{"compound": "hexagonal AgSrAs", "space_group": "P6_3/mmc, no. 194", "system": "(10-11) surface plane, top layer a half-occupied layer of Sr, then Ag, from the bulk band edges", "method": "HSE06", "ionization potential [eV]": 2.50}
{"compound": "monoclinic HgCu2GeTeS3", "space_group": "Cm, no. 8", "system": "(110) surface plane, top layer a half-occupied layer of Hg, then Te, from the bulk band edges", "method": "r2SCAN", "ionization potential [eV]": 4.46}
{"compound": "monoclinic V2Mg2CuO8", "space_group": "P2_1/c, no. 14", "system": "(10-1) surface plane, top layer O, then O and O, from the bulk band edges", "method": "r2SCAN", "ionization potential [eV]": 7.39}
{"compound": "monoclinic Hf2As2O12S", "space_group": "Cc, no. 9", "system": "(010) surface plane, top layer a half-occupied layer of Hf, then O, 3 O, 2 O, 2 O, AsS, 3 O and O, from the bulk band edges", "method": "r2SCAN", "ionization potential [eV]": 8.43}
{"compound": "orthorhombic cesium 5-azidotetrazolate", "space_group": "P2_12_12_1, no. 19", "system": "(001) surface plane, top layer N, then N, from the bulk band edges", "method": "r2SCAN", "ionization potential [eV]": 6.49}
{"compound": "tetragonal WV2O6", "space_group": "P4_2/mnm, no. 136", "system": "(001) surface plane, top layer VO2, then WO2, from the bulk band edges", "method": "HSE06", "ionization potential [eV]": 4.79}
{"compound": "monoclinic ZrCaSiO5", "space_group": "C2/c, no. 15", "system": "(100) surface plane, top layer O, then O and CaZrSiO, from the bulk band edges", "method": "HSE06", "ionization potential [eV]": 8.13}
{"compound": "Ca2Ti3O8", "space_group": "C2/m", "system": "(100) surface, ending in Ca over 4 O, from the bulk band edges", "method": "HSE06", "ionization potential [eV]": 4.49}